Computed values

## beta-Ga2O3 (C2/m, monoclinic), +2.4% (100) biaxial strain
HSE results
calculated smallest direct gap: 4.078 eV
expt.: unstrained Ga2O3 (β, C2/m): smallest direct gap = 4.9 eV (ARPES)

## In2B3P5 (Imm2, orthorhombic)
r²SCAN results
density of states within about 0.2 eV of the Fermi level: 0.069 states/eV per atom